First-principles data

DFT-r2SCAN gives cubic GaCuGe (space group F-43m) a ρ(300 K) of 10.4 μΩ-cm.
DFT-HSE06 predicts that tetragonal PtIr (space group P4/nmm) (lattice fixed to that of FePt) (remark: doubtful: it relaxed to a cell whose proportions differ from the given one's by over 8%) has a calculated band gap Eg of 0.00 eV.